Formula, Symmetry, Case, Functional, Energy difference ΔE with respect to the unstrained lattice [meV/atom], "Average in-plane normal stress (+ tensile, − compressive) [GPa]"
Mg₃Sb₂, #164, "biaxial ε_∥ = +3%, (0001) plane", SevenNet-l3i5+D3(BJ) (machine-learned potential), 10.93, 2.149
CuAu-I Ga₀.₅Al₀.₅As, -, "biaxial ε_∥ = -1.2%, (110) plane", PET-MAD-S 1.6 (machine-learned potential), 2.267, -1.319
InAlP2, P3m1, -1.6% biaxial strain in the (0001) plane, GFN1-xTB (tight binding), 5.418, -2.330
BN, P-6m2, -3% biaxial strain in the (0001) plane, rev-vdW-DF2, 58.81, -37.65